Simulation summary

crystal & case & functional & remark & result \\
\hline
In-Zn-O in the amorphous phase (In:Zn at. ratio 1:2) & In atom (bonded to 5 O; 2.67 Å from the defect) at interstitial H (charge -1; as a hydroxyl; nearest metals Zn at 2.7 Å, In at 2.7 Å, Zn at 2.8 Å, Zn at 3.1 Å and Zn at 3.1 Å) & HSE06 on r²SCAN geometries & such values missed their lab check, which had only other elements; a learned potential made the glass; it may ionize in a larger cell; metals trap two of the electrons, and in HSE06 such forms are almost never as stable as charge +1; includes a lasting rearrangement of the glass & ¹¹⁵In C_Q 376 MHz \\
In-Zn-O in the amorphous phase (In:Zn at. ratio 2:1) & In atom (neighbours O at 2.08, 2.14, 2.20, 2.28 and 2.30 Å; H at 1.91 Å; nearest metal Zn at 2.99 Å; 1.91 Å from the defect) at interstitial H (charge -1; as H on metal; nearest metals In at 1.9 Å, In at 2.0 Å, Zn at 2.9 Å, In at 3.1 Å and In at 3.1 Å) & LAK on r²SCAN geometries & such values missed their lab check, which had only other elements; a learned potential made the glass; usually not the lowest form at this charge & ¹¹⁵In C_Q 220 MHz; quadrupole asymmetry parameter η 0.60 \\
In-Ga-O in the amorphous phase (In:Ga at. ratio 3:1) & In atom (bonded to 5 O; to 6 O without the defect; 3.60 Å from the defect) at an O vacancy holding two H (charge 0; as two H on metals; the missing O was bonded to 4 In; nearest metals In at 2.2 Å, In at 2.2 Å, In at 2.2 Å, In at 2.4 Å and In at 3.7 Å) & HSE06 on r²SCAN geometries & such values missed their lab check, which had only other elements; a learned potential made the glass; the sign means little, as η is near 1 & ¹¹⁵In C_Q 281 MHz \\
amorphous phase of In-Ga-Zn-O with 3:2:1 cation stoichiometry & In atom (neighbours O at 2.08, 2.12, 2.12, 2.23 and 2.31 Å; nearest metal Ga at 3.03 Å; 2.24 Å from the defect) at an O vacancy (charge +2; the missing O was bonded to 1 In, 1 Ga and 1 Zn; nearest metals In at 2.2 Å, Ga at 2.5 Å, Zn at 2.7 Å, Zn at 2.7 Å and In at 3.5 Å) & LAK on r²SCAN geometries & such values missed their lab check, which had only other elements; a learned potential made the glass & ¹¹⁵In C_Q -246 MHz; quadrupole asymmetry parameter η 0.40 \\